First-principles data

r2SCAN+rVV10 predicts that ilmenite NdScO3 (SG R-3, σij = 0) (remark: not checked against measurements; the ilmenite-type cell's phonons weren't tested) has a mean Nd–X distance (X = bonded atom) of 2.371 Å, a Nd effective coordination number of 5.7, a mean Sc–X distance (X = bonded atom) of 2.129 Å and a Sc effective coordination number of 5.9.
r2SCAN+rVV10 predicts that Nd-doped anatase TiO2 with 2 Nd substituting for Ti and 1 oxygen vacancy per 16 formula units (minimum-energy configuration among those examined, symmetry P1, at zero applied stress) (remark: not checked against measurements) has a mean Nd–X distance (X = bonded atom) of 2.315 Å, a Nd effective coordination number of 5.7, a mean Ti–X distance (X = bonded atom) of 1.927 Å and a Ti effective coordination number of 5.5.